{"compound": "ordered Zr₀.₂₅Ti₀.₇₅Si", "space_group": "No. 8", "method": "r2SCAN", "energy of formation [eV/atom]": -0.81}
{"compound": "AlSe", "space_group": "No. 58", "method": "PET-OMat-S (machine-learned potential)", "energy of formation [eV/atom]": -0.64}
{"compound": "ScRhNiCu", "space_group": "No. 216", "method": "HSE06", "energy of formation [eV/atom]": -0.50}
{"compound": "MnCoGa", "space_group": "No. 107", "method": "PET-OMat-S (machine-learned potential)", "energy of formation [eV/atom]": -0.17}
{"compound": "ZrPt₇", "space_group": "No. 225", "method": "LDA", "energy of formation [eV/atom]": -0.51}
{"compound": "Sc2MoAl2Ga", "space_group": "C2/m", "method": "r2SCAN-L", "energy of formation [eV/atom]": -0.47}
{"compound": "ordered NbW₀.₅Mo₀.₅C₂", "space_group": "No. 156", "method": "r2SCAN-L", "remark": "doubtful: it includes the strain energy of another functional's geometry", "energy of formation [eV/atom]": -0.23}
{"compound": "ScAl₃Ga₂N₆", "space_group": "No. 156", "method": "MACE-MPA-0+D3(BJ) (machine-learned potential)", "energy of formation [eV/atom]": -1.24}
{"compound": "Li2Ge4Sb5As", "space_group": "Cm", "method": "PBEsol", "energy of formation [eV/atom]": -0.01}
{"compound": "LaScInN₃", "space_group": "No. 10", "method": "PBEsol", "energy of formation [eV/atom]": -0.93}
{"compound": "Mo₂Si", "space_group": "No. 139", "method": "HSE06", "remark": "doubtful: it includes the strain energy of another functional's geometry", "energy of formation [eV/atom]": -0.17}
{"compound": "CaSc₂SnO₆", "space_group": "No. 146", "method": "PBEsol", "energy of formation [eV/atom]": -2.95}